Calculated properties

| Compound | Functional | Remark | Result |
|---|---|---|---|
| I4/mmm Li2CN2(213)/F-43m GaN(110) heterostructure | r2SCAN+rVV10 with HSE06 band edges | - | VBM of Li2CN2 relative to GaN -0.31 eV; CBM of Li2CN2 relative to GaN 1.60 eV |
| C2/m Ga2O3(100)/Fm-3m MgO(100) heterostructure | r2SCAN+rVV10 with dielectric-dependent hybrid r2SCAN band edges | this method missed its lab check | VBM of Ga2O3 relative to MgO -0.13 eV; CBM of Ga2O3 relative to MgO -3.42 eV |
| Pnnm RuSb2(010)/R-3m Sr2NBr(10-11) heterostructure | r2SCAN+rVV10 with HSE06 band edges | - | VBM of RuSb2 relative to Sr2NBr 0.03 eV; CBM of RuSb2 relative to Sr2NBr -2.33 eV |
| Fm-3m SrSe(100)/P21 HfZrO4(001) [ferroelectric hafnia (100)] heterostructure | r2SCAN+rVV10 with HSE06 band edges | - | VBM of SrSe relative to HfZrO4 2.42 eV; CBM of SrSe relative to HfZrO4 -0.36 eV |
| P42/nmc ZrO2(101)/Pmmm KAuO2(001) heterostructure | r2SCAN+rVV10 with HSE06 band edges | - | VBM of ZrO2 relative to KAuO2 -4.44 eV; CBM of ZrO2 relative to KAuO2 -1.65 eV |
| Pmc21 AlGaN2(100) [wurtzite (11-20)]/P31c Si3N4(10-10) heterostructure | r2SCAN+rVV10 with HSE06 band edges | - | VBM of AlGaN2 relative to Si3N4 -0.81 eV; CBM of AlGaN2 relative to Si3N4 -2.57 eV |
| P2/c YTaO4(001)/Cm InGa3N4(010) [wurtzite (11-20)] heterostructure | r2SCAN+rVV10 with HSE06 band edges | - | VBM of YTaO4 relative to InGa3N4 -1.71 eV; CBM of YTaO4 relative to InGa3N4 1.74 eV |
| R-3c CaCO3(10-14)/Ibam SiS2(010) heterostructure | r2SCAN+rVV10 with HSE06 band edges | - | VBM of CaCO3 relative to SiS2 -0.42 eV; CBM of CaCO3 relative to SiS2 2.84 eV |
| Pbca ZnSb(100)/Pnma Sb2S3(101) heterostructure | r2SCAN+rVV10 with HSE06 band edges | - | VBM of ZnSb relative to Sb2S3 1.65 eV |
| Fm-3m KH(100)/Pmc21 AlInN2(100) [wurtzite (11-20)] heterostructure | r2SCAN+rVV10 with HSE06 band edges | - | VBM of KH relative to AlInN2 -2.67 eV; CBM of KH relative to AlInN2 -0.68 eV |
| F-43m CdSe(110)/P4mm PbTiO3(100) heterostructure | r2SCAN+rVV10 with HSE06 band edges | - | VBM of CdSe relative to PbTiO3 0.63 eV; CBM of CdSe relative to PbTiO3 -0.84 eV |
| Pnnm OsSb2(110)/P-4m2 AlInP2(112) [zincblende (110)] heterostructure | r2SCAN+rVV10 with HSE06 band edges | - | VBM of OsSb2 relative to AlInP2 0.22 eV; CBM of OsSb2 relative to AlInP2 -1.09 eV |